- HfNb₃S₈ (P2/m, no. 10): rev-vdW-DF2 (remark: doubtful: it includes the strain energy of another functional's geometry) total energy with respect to the P-3m1-ordered phase 0.418 meV/atom
- CaCl₄Mg (C2/m, no. 12), ordered C2/m structure with 50% unlike-atom pairs: hybrid DFT (HSE06) (remark: doubtful: it includes the strain energy of another functional's geometry) total energy with respect to the P-3m1-ordered phase -12.61 meV/atom